Calculated properties

Task: estimate the LAK on r²SCAN geometries result for an O atom (bonded to 1 Ga and 2 Zn; to 1 Ga and 3 Zn without the defect; 3.29 Å from the defect) at an O vacancy holding one H (charge +1; as H on metal; the missing O was bonded to 3 Ga; nearest metals Ga at 1.8 Å, Ga at 1.9 Å, Ga at 2.5 Å, Zn at 3.4 Å and Zn at 3.6 Å) in amorphous Ga-Zn oxide (Ga:Zn = 1:2) (remark: such values missed their lab check; a learned potential made the glass; includes a lasting rearrangement of the glass).
Answer: quadrupole coupling C_Q of ¹⁷O 5.26 MHz

Task: estimate the harmonic transition-state theory on optB88-vdW//rev-vdW-DF2 result for HI* dissociation to H* + I* on Si-terminated NbSi2(10-12) at a preadsorbed F density of 7.8 nm⁻² (supercell area of 1.53 nm²) (remark: the same calculation in rev-vdW-DF2 missed its lab check on clean surfaces' barriers; the surface itself rearranges; the layer rearranges into a lower form than its reference; the layer has a lower arrangement that the search missed; the barrier may be too high, as the path starts above the reactants' lowest state; counts from the reactant's rearranged layer; the top may be too high, as its layer is in a higher form than the reactant's).
Answer: log10 of the forward rate constant in s⁻¹ (200 °C) 4.5, log10 of the forward rate constant in s⁻¹ (300 °C) 6.0 and log10 of the forward rate constant in s⁻¹ (400 °C) 7.0

Task: estimate the HSE result for Rh_Si in 4H-silicon carbide (4H polytype, charge 0, spin 1/2, on the hexagonal site of Si, about Cs symmetry, nucleus: C with 3 Si at 1.84 to 1.85 Å and 1 Rh at 2.06 Å, 2.06 Å from the atom with the most spin).
Answer: principal ¹³C hyperfine value (smallest in size) 30.9 MHz, principal ¹³C hyperfine value (middle in size) 30.9 MHz, principal ¹³C hyperfine value (largest in size) 82.2 MHz and core-polarization part of the isotropic ¹³C hyperfine coupling -18.6 MHz

Task: estimate the DD-PBE0 on HSE06 geometries result for Tc_Si in α-quartz silica (charge -1, spin 2, about C2 symmetry, nucleus: Tc with 4 O at 1.93 to 1.97 Å, part of the defect and with the most spin) (remark: transition-metal guests' couplings missed their lab check; the orbital term is left out, and may be large).
Answer: isotropic ⁹⁹Tc hyperfine coupling a -180 MHz and axial ⁹⁹Tc hyperfine coupling b (A∥ = a + 2b) 11.2 MHz

Q: What does r²SCAN+rVV10//rev-vdW-DF2 give for *CH2NH2 → *CHNH2 + *H on NiAl(100) (Al-terminated) (remark: not checked against measurements)?
A: The reaction energy (each species adsorbed separately) is 0.27 eV.

Task: estimate the DD-r²SCAN result for the Ti_Al-S_N associate in wurtzite aluminum nitride (charge-state-specific ground-state geometry) (remark: not checked against measurements).
Answer: relaxation volume (charge 0) 17.5 Å³, slope of the formation energy with tensile biaxial strain in the (001) plane (charge 0) -421 meV/% and slope of the formation energy with tensile strain under uniaxial stress along [100] (charge 0) -150 meV/%

Task: estimate the LC-ωPBE-D3(BJ)/SMD//B3LYP-D4 result for the aqueous oxidation of the Si-H bond of Si(SiH3)3-H (a cluster model of silicon) by peracetic acid (3 further explicit waters, etchant at 1 mol/L, one-step oxidation) (remark: this method missed its lab check).
Answer: Gibbs energy of the transition state relative to the separated reactants (Si-O forms, H-O forms, Si-H breaks, O-O breaks and H transfer, 25 °C) 163.0 kJ/mol

Task: estimate the r²SCAN+rVV10 result for an unsupported ultrathin film of rutile-phase TiO2 (P42/mnm) consisting of 6 cation planes parallel to (110) (2x1 cell, bare film, Si-doped at 1 Ti sites, cell area 38 Å², dopants at the surface cation sites) (remark: not checked against measurements; the k-mesh can miss a band edge).
Answer: ionisation energy (face near the dopants) 7.68 eV, ionisation energy (far face) 7.59 eV, electron affinity (face near the dopants) 5.35 eV, electron affinity (far face) 5.26 eV and calculated band gap (counting any surface states) 2.33 eV

Task: estimate the r²SCAN result for Ga diffusion by exchange with a vacancy in cubic zirconium nitride (ZrN) (No. 225) (substitutional on the N site, paired with V_N).
Answer: Bader charge of Ga (at the transition state) -1.10 e, magnetic moment of Ga (at the transition state) 0 μB, relaxation volume (at the transition state) 20.5 Å³, shortest Ga-N distance (at the transition state) 1.99 Å and shortest Ga-Zr distance (at the transition state) 2.46 Å

Q: What does HSE06 (relaxed in HSE06) + transition-state theory with r²SCAN prefactors give for H interstitial in amorphous InGaZnO4 (remark: a learned potential made the glass; the activation energy is too high, to judge by measurements)?
A: The standard deviation over samples of the activation energy of the defect's diffusivity (charge +1, 100 to 400 °C) is 0.17 eV.

Q: What does PBEsol + Landauer transport give for magnesium at the symmetric [001] tilt boundary Σ13 (510) of bcc molybdenum (substitutional solute on the Mo site, 1.32 atoms nm⁻²) (remark: the same calculation in r2SCAN missed its lab check on pure metals' clean boundaries; may not be converged)?
A: The specific resistance added to the clean boundary's is 0.208 fΩ m², the specific resistance is 0.768 fΩ m², the mean electron reflection probability is 49.4 % and the Landauer conductance per area is 0.6432 ×10¹⁵ S/m².

Task: estimate the RPBE//r²SCAN+rVV10 result for the reaction Hf(PEt3)* + PEt3(g) → Hf(PEt3)2* at a top Hf atom (originally bonded to 6 F; already out on the surface, 6.3 Å from its lattice site) on fluorine-terminated m-HfO2(-111) with a F surface density of 18.3 nm⁻² (restructured surface, 1.31 nm² supercell) (remark: not checked against measurements; crowded by its periodic images; the surface has many rebuilt forms, and lower ones may exist; the surface is metastable, as it has a lower form).
Answer: reaction energy of the ligand's uptake -0.10 eV

Q: What does rev-vdW-DF2 with HSE06 band edges give for Er_Ba in rhombohedral barium titanate (No. 160) (each chemical potential set to the energy per atom of the pure element) (remark: the guest's 4f shell is frozen; not checked against measurements)?
A: The formation energy with Fermi level in mid gap is -0.99 eV and the most stable charge with Fermi level in mid gap is 1 e.

Q: What does r²SCAN with semicore states give for a Ga atom (bonded to 4 O at 1.81 to 1.91 Å) in amorphous multicomponent oxide with In, Ga and Zn cations in a mole ratio of 1:3:6 (quenched structure 5, no defects) (remark: such values missed their lab check; a learned potential made the glass; the sign means little, as η is near 1)?
A: The quadrupole coupling C_Q of ⁷¹Ga is -19.4 MHz.

Task: estimate the HSE result for Mg_Hf in orthorhombic hafnium oxide (HfO2) (No. 29) (net spin moment: 1 μB for charge +1, 0 μB for charge 0, metastable defect configuration for charge 0) (remark: the same atoms are lower as another defect).
Answer: transition level above valence band (+1/0) 0.90 eV and transition level below conduction band (+1/0) 5.19 eV

Task: estimate the LDA result for polar orthorhombic (Pca21) HfO2 with La on 9.38% of the cation sites and V on 9.38% of the cation sites (stress-free, one quasi-random Hf26La3V3O64 cell, uniform polarization reversal with oxygen crossing the cation planes, through Pbcm) (remark: the same calculation in r2SCAN+rVV10 missed its lab check; the polar phase is strongly distorted; real films switch at far lower fields).
Answer: intrinsic coercive field from the path's steepest slope (forward) 23.8 MV/cm and intrinsic coercive field from the path's steepest slope (backward) 14.7 MV/cm